Task: estimate the r²SCAN with HSE06 band edges result for Ru_Zn in ordered ZnSe0.25S0.75 in P-43m (alloy with ordered site occupancies).
Answer: maximum stable charge state 2 e and q_min (lowest stable charge state) -1 e

Task: estimate the HSE06 result for Li_i in tetragonal BaTiO3 (remark: the perfect host is probably unstable at 0 K; a lower state may be missing; this method missed its lab check).
Answer: maximum stable charge state 1 e and q_min (lowest stable charge state) 0.00 e